Computed values

Calculations on the reaction CH3CH2OH* → CH2CH2OH* + H* on Rh(111) precovered with 9.9 F per nm² (1.01 nm² cell) with harmonic transition-state theory on optB88-vdW//rev-vdW-DF2 (remark: the same calculation in rev-vdW-DF2 missed its lab check on clean surfaces' barriers) yield a log10(kf/s⁻¹) at 200 °C of 3.1, a log10(kf/s⁻¹) at 300 °C of 4.6, a log10(kf/s⁻¹) at 400 °C of 5.7 and a lg(k_rev/s⁻¹) at 300 °C, site-normalised, unit coverages of 10.2.